Computed values

Within HSE06 hybrid DFT, Sc2RuLi (space group Fm-3m) is found to have a computed E$_{gap}$ of 0.0 eV.
cubic AlCoBe$_4$ (space group F-43m) was studied in DFT-LDA, where its optical absorption threshold at 10 per micron equals 0.933 eV, its reflectivity at 589 nm equals 47.95 %, its index of refraction at 589 nm equals 4.081, its k (589 nm) equals 2.356, its index of refraction at 193 nm equals 1.701 and its k (193 nm) equals 2.377.
hexagonal FeHf$_6$Se$_2$ (space group P-62m) was studied in HSE12, where its cell volume per atom equals 19 Å^3/atom.
Within SOGGA11, Ca2PdIrIn (space group Pmmn) (2 + 2 superlattice) (remark: doubtful: it includes the strain energy of another functional's geometry) is found to have an enthalpy of formation of -0.5 eV atom⁻¹.
tetragonal ordered TiFeIrAl$_{0.5}$Ga$_{0.5}$ (space group P-4m2) (2 + 2 superlattice) was studied in HSE06 hybrid DFT, where its cell volume per atom equals 13 Å^3/atom.
In experiments on SnCu3 (phase not stated), the band gap is 0 eV (a metal, no gap). Within HSE06 hybrid DFT, Cu3Ti-type SnCu$_3$ is found to have a computed E$_{gap}$ of 0.0 eV.
hexagonal ordered CrCoSi$_{0.5}$Ge$_{0.5}$ (space group P-6m2) (3 + 3 superlattice) was studied in PET-OMat-S (machine-learned potential), where its enthalpy of formation equals -0.2 eV atom⁻¹.
CsSbTe2 (space group R3m) was studied in PBEsol+D3(BJ) (remark: doubtful: it includes the strain energy of another functional's geometry), where its enthalpy of formation equals -0.6 eV atom⁻¹.